| crystal | symmetry | case | theory | mean In 3d5/2 binding energy with a core hole [eV] | range of the In 3d5/2 binding energies over the sites [eV] |
|---|---|---|---|---|---|
| InScS₃ | I4₁/amd | element: In | r2SCAN, with a core hole | 443.80 | 0.46 |